Computed values

The C<sub>O</sub>-H<sub>i</sub> complex in hafnium oxide (Pca2<sub>1</sub>) (charge +1, at a 3-fold site of O, C1 symmetry) was studied in r²SCAN, where its bond length H-C (at the defect) equals 1.091 Å and its net spin moment equals 0 μB.
Within RPBE at r2SCAN's lattice, the C<sub>N</sub>-H<sub>i</sub> complex in aluminum nitride (charge +4, C1 symmetry) (remark: the structure may be metastable in r2SCAN) is found to have a bond length H-C (at the defect) of 1.084 Å.
Within RPBE at r2SCAN's lattice, the C<sub>Si</sub>-H<sub>i</sub> complex in beta-silicon carbide (3C polytype, charge +1, C3v symmetry) is found to have a bond length H-C (the shortest at the defect, 90-site cell, one k-point) of 1.094 Å and a mean distance from C to 3 C neighbours (for the defect's C, 90-site cell, one k-point) of 1.538 Å.